We ran DFT-LDA on barium zirconate in R-3c (remark: doubtful: it includes the strain energy of another functional's geometry) and found that its enthalpy of formation is -3.67 eV per atom. As measured, BaZrO3 (Pm-3m) has a formation enthalpy of -1779.5 kJ/mol (298 K).
When SrZnGa4 in P6/mmm is calculated with DFT (PBEsol), the enthalpy of formation is -0.27 eV per atom.
When LaAgAlIn in F-43m is calculated with WC (remark: doubtful: it includes the strain energy of another functional's geometry), the enthalpy of formation is -0.29 eV per atom.
When Rh2Cu3 in R-3m is calculated with r2SCAN meta-GGA, the enthalpy of formation is 0.04 eV per atom.
We ran SG4 on RbNaMg2Bi2 in P4mm and found that its enthalpy of formation is -0.40 eV per atom.
When RbPbSbBr4Cl2 in C2 is calculated with vdW-DF3-opt1, the enthalpy of formation is -1.27 eV per atom.
When In2As2STe5 in R3m is calculated with r2SCAN meta-GGA (remark: doubtful: it includes the strain energy of another functional's geometry), the enthalpy of formation is -0.21 eV per atom.
We ran SevenNet-0 (machine-learned potential) on Cu2MnZrTe4 in Fmm2 and found that its enthalpy of formation is -0.26 eV per atom.
We ran MS-B86bl on MgScGa2 in P4/mmm and found that its enthalpy of formation is -0.48 eV per atom.
We ran DFT (PBEsol) on HgPbO3 in R3c and found that its enthalpy of formation is -0.65 eV per atom.
We ran HSE06 hybrid DFT on Ba3Ti2O7 in I4/mmm and found that its enthalpy of formation is -3.20 eV per atom.
When GaInAs2 in R-3m is calculated with PET-MAD-S 1.6 (machine-learned potential), the enthalpy of formation is -0.07 eV per atom.